Computed values

Crystal & Space group & Case & Functional & Total spin moment m$_{s}$ of the cell [μ_B] & Highest spin moment of any atom [μ_B] \\
\hline
PAsO$_{4}$ & Pnma & P-site Ge, on 1 of 8 sublattice sites & LDA & 1.001 & 0.519 \\